- Al3Cr, (0001) thin film, about 9 Å thick, with Ga for the outermost Al: PBEsol vacuum work function 4.4 eV
- Fe3Ga4Mn4Ni4Ru (No. 215): PBEsol heat of formation -0.2 eV atom⁻¹
- BCa2Ir (No. 160), Al incorporated on the B sublattice (Al_{B}), 1 in 13: BEEF-vdW mean density of states in a window of roughly ±0.4 eV centred on E_F 0.586 states/eV per atom
- BrMnSbSe2 (No. 62), (010) surface, 7.9 Å film: r2SCAN+rVV10 (remark: not the ground state) electron affinity χ 4.1 eV
- Hf3S10Ti2 (No. 12): BEEF-vdW (remark: doubtful) CBM effective mass 0.86 m0
- BeZn2Hg2Te5 (Pm): HSE06 theoretical E_gap 1.3 eV
- AuAlSeS (Cm): SG4 volume 21 Å³ per atom
- ZnTiO3 (zinc metatitanate) (No. 2), neutral missing O atom (v_{O}) (4-fold site), 30-atom cell: HSE06 theoretical widest DOS gap near the Fermi level E_F 2.857 eV, theoretical energy separation between the highest filled and lowest empty states 2.857 eV [measured: undoped ZnTiO3 (R-3): band gap = 3.1 eV]
- Al2As6Ga3In (No. 5), (100) surface, 6.1 Å film: HISS+SOC theoretical E_gap 1.1 eV
- GeKLaS4 (No. 4), neutral Ge on the S site (Ge_{S}) (site 3 of 4), 28-atom cell, from the pure elements: LDA (remark: doubtful: it includes the strain energy of another functional's geometry) defect formation enthalpy ΔH_f 3.9 eV
- InLaMg2Si (No. 107), (100) surface, 8.8 Å film: r2SCAN average nearest-neighbour interatomic distance 2.791 angstrom, slab thickness d between the centres of the outermost atoms 7.035 angstrom, shortest interatomic distance 2.589 angstrom
- Y2TaNbN4O2 (C2): PBEsol heat of formation -2.0 eV atom⁻¹
- Rb2MgHF3 (Immm), (100) surface, 6.1 Å film: PBEsol theoretical minimum direct energy gap 3.749 eV
- AlAuHfNi (No. 164), Zr incorporated on the Hf sublattice (Zr_{Hf}), 1 in 8: optB88-vdW (remark: doubtful: it includes the strain energy of another functional's geometry) ΔE_sub 0.0 eV
- AgAlZr, (100) thin film, about 11 Å thick, with Pd for the outermost Ag: PBEsol vacuum work function 4.0 eV
- Al2AsSb (No. 26), (010) surface, 7.2 Å film: optB88-vdW theoretical minimum direct energy gap 0.839 eV
- BaCa (No. 129), (101) surface, 8.3 Å film: r2SCAN theoretical E_gap 0.0 eV
- AlAuCu2S4 (No. 121), neutral missing Al atom (v_{Al}), 32-atom cell: r2SCAN+SOC mean density of states in a window of roughly ±0.4 eV centred on E_F 0.655 states/eV per atom
- Cu3RuZn4 (No. 123), neutral Cu on the Ru site (Cu_{Ru}), 32-atom cell, from the pure elements: PET-OMat-S (machine-learned potential) defect formation enthalpy ΔH_f -0.1 eV
- InMnPd6 (No. 123), neutral missing In atom (v_{In}), 32-atom cell, from the pure elements: r2SCAN defect formation enthalpy ΔH_f 3.3 eV
- Br2Cl3InK4 (No. 12): PBEsol volume 32 Å³ per atom
- Hf2SiZn (No. 2), Pb incorporated on the Si sublattice (Pb_{Si}), 1 in 8: BEEF-vdW (remark: doubtful: it includes the strain energy of another functional's geometry) ΔE_sub 2.6 eV
- Nb2O6SrTi2 (No. 65): PBEsol a-axis lattice constant 5.735 angstrom, unit-cell edge length b 5.749 angstrom, c lattice constant 8.014 angstrom
- Cd5S2Se3 (No. 160): HSE06 a-axis lattice constant 4.269 angstrom, c lattice constant 52.36 angstrom, density 5.202 g cm⁻³, average nearest-neighbour interatomic distance 2.598 angstrom, shortest interatomic distance 2.548 angstrom